DFT results

formula, system, theory, remark, In 1s BE shift (initial state only) vs. mean In BE of the defect-free film [eV], "initial-state contribution to the In 1s binding energy shift, referenced to the same atom with no defect present [eV]"
am-InGaZnO4, "In atom (bonded to 5 O; to 6 O without the defect; 2.42 Å from the defect) at an O vacancy (charge +2; the missing O was bonded to 1 In, 1 Ga and 2 Zn; nearest metals Ga at 2.0 Å, Zn at 2.1 Å, Zn at 2.2 Å, In at 2.4 Å and Ga at 3.5 Å)", r²SCAN, "not checked against measurements; a learned potential made the glass; without the cell's charged background, about 0.2 eV higher per unit of positive charge; with the core hole its sign may differ", 0.16, 0.32